First-principles data

Q: What does r²SCAN give for a Cl–S defect pair (Cl_i–S_Si) in Si-I (charge +1) (remark: such values missed their lab check; one k-point can split like atoms by about 0.3 eV; the frozen core may make Si's shifts 10 to 20% too large)?
A: The initial-state Si 2p core-level binding energy shift relative to the pristine crystal, averaged over 2 atoms at 3.9 Å from the defect center (higher value of 2 inequivalent site types at that distance) is 0.46 eV, the Si 2p EB(defective) − EB(pristine) in the initial-state picture for an atom 4.0 Å from the defect centre is 0.21 eV, the initial-state Si 2p core-level binding-energy shift relative to the perfect crystal, averaged over 3 atoms 4.2 Å from the defect center is 0.15 eV, the Si 2p EB(defective) − EB(pristine) in the initial-state picture for an atom 4.4 Å from the defect centre is 0.24 eV and the initial-state Si 2p core-level binding-energy shift relative to the perfect crystal, averaged over 2 atoms 4.5 Å from the defect center is 0.24 eV.